Computed values

Calculations on MgHfPd2 in Fm-3m with r²SCAN+rVV10 yield a formation energy of -0.70 eV atom⁻¹.